Computed values

formula  case  method  remark  QCC C_Q for In-115 [MHz]
amorphous InGaZnO4 of low density (5.24 g/cm³)  In atom (bonded to 5 O; 2.68 Å from the defect) at interstitial H (charge -1; as H on metal; nearest metals Ga at 1.6 Å, In at 2.7 Å, Ga at 2.7 Å, Ga at 2.9 Å and Zn at 2.9 Å)  HSE06 on r2SCAN geometries  such values missed their lab check, which had only other elements; a learned potential made the glass; usually not the lowest form at this charge  -402